HSE06-D3(BJ)//r2SCAN+rVV10 run on fluorinated rutile SnO2(110), with 9.3 F per nm², reaction Sn* + F* + Sn(acac)2(g) → Sn(acac)* + SnF(acac)(g) at a top Sn atom (originally bonded to 5 O and 1 F), 1.29 nm² cell (remark: not checked against measurements; sensitive to the slab's thickness) finished: reaction energy of the ligand's uptake = -0.18 eV
PBEsol + transition-state theory with r2SCAN vibrations run on lanthanum silicide (LaSi₂) (I4₁/amd), 0.2 at.% excess La (remark: the same calculation in r2SCAN missed its lab check on diffusion in compounds; leaves out a mechanism that could be faster; a lower path may exist) finished: E_a of the formula-unit net-transport diffusivity (not tracer) at 300 °C, ⊥ c = 3.16 eV, lg(D_⊥c/(cm²/s)) for net, non-tracer transport of complete formula units, T = 100 °C = -49.3, lg(D_⊥c/(cm²/s)) for net, non-tracer transport of complete formula units, T = 300 °C = -34.5, lg(D_⊥c/(cm²/s)) for net, non-tracer transport of complete formula units, T = 400 °C = -30.4
DFT (PBEsol) run on single Cu adatom on Ru(0001) with Bi in a quarter of its top layer (remark: the clean slab's structure differs between functionals; the added element's arrangement is assumed) finished: nearest-neighbor Ru distance at the saddle point of the minimum-barrier hop = 2.34 angstrom, z_TS − z_top(clean) for the lowest-barrier hop = 1.25 angstrom, Bader charge at the transition state of the lowest-barrier hop = 0.01 e, absolute Hirshfeld spin moment of the adatom at the saddle point of the easiest hop = 0.00 Bohr magnetons
r2SCAN+rVV10 run on initially adsorbate-free monoclinic ZrO₂(1̄11) after uptake of 10.5 HF per nm², 1.33 nm² cell (remark: a rebuilt layer, which a real surface needn't reach; from a provisional projection) finished: pre-modification mean ICOHP of the back bonds to O that survive, at surface Zr that becomes bonded to 1 added F = -3.84 eV, mean ICOHP of the intact Zr–O back bonds after modification, for surface Zr bonded to 1 added F = -3.91 eV